DFT results

| Formula | Space group | Theory | Compression modulus [GPa] |
|---|---|---|---|
| Cs2OsCl5Br | I4mm | SevenNet-l3i5 (machine-learned potential) | 9 |